First-principles data

Li2Cd2PBi [R3m] by GGA-PBEsol -> enthalpy of formation -0.31 eV per atom
Ge2 Ta1 [I4/mmm], constrained to the MoGe₂ lattice by r²SCAN -> density of states N(E) averaged over approximately EF ± 0.2 eV 0.243 states/eV per atom, mean Fermi velocity ⟨vF⟩ 8.725 10⁵ m/s, direction-averaged ωp 6.055 eV, ωp (basal plane) 6.489 eV, c-axis Drude plasma frequency 5.077 eV, directionally averaged resistivity–mean free path product 13.23 10⁻¹⁶ Ω m²
Ba1 Mg1 Sn2 Te4 [P2/m] by r²SCAN+SOC (remark: doubtful: the gap is so narrow that the bands may be crossed or inverted) -> computed direct gap Eg,dir 0.290 eV
Be1 Cu2 Si1 Te4 [I4̄2m] by GGA-PBEsol -> arithmetic mean of the Voigt and Reuss shear moduli 29.79 GPa, Hill Young's modulus EH 76.94 GPa, elastic constant C11 86.86 GPa, elastic constant C12 47.94 GPa, elastic constant C13 48.65 GPa, elastic constant C33 89.74 GPa
BaCaGa4O8 [Imm2], at 10 GPa by HISS -> computed band-gap energy 6.13 eV
Na1 Rh1 S2 [P3̄m1] by HSE -> computed direct gap Eg,dir 2.295 eV
L12 Cu₃Al by r²SCAN -> cell parameter a 3.643 Å, density ρ 7.477 g/cc, mean nearest-neighbour distance 2.576 Å
Al1 Fe2 La1 [R3̄m] by HSE12s (remark: doubtful: the cell isn't fully relaxed) -> net spin moment 1.46 μB/atom
Ti3Ge [Cmcm] by GGA-PBEsol -> θD from the mean sound velocity 434.2 K
zinc-blende SrO [F-43m] by r²SCAN -> average lattice thermal conductivity at 300 K 25.52 W m⁻¹ K⁻¹, orientation-averaged phonon thermal conductivity at 300 K for isotopically pure material 25.71 W m⁻¹ K⁻¹; vs experiment: SrO (Fm-3m): thermal conductivity 10 W/(m K) (ceramic, 298 K)
rock-salt PbSe [Fm-3m], -2.4% uniaxial strain along [111] by GGA-PBEsol -> strain energy per atom 2.390 meV/atom, σ_uniaxial (tensile > 0) -1.086 GPa
Ag2 Mn1 Se4 Zr1 [Fmm2] by GGA-PBEsol -> mh* (harmonic average over directions) 0.733 m₀, arithmetic mean of the Voigt and Reuss shear moduli 6.82 GPa, Hill Young's modulus EH 19.67 GPa, highest Γ-point phonon frequency of the simulation cell 259.1 1/cm, largest atomic spin magnetic moment 4.119 μ_B, ν_VRH 0.441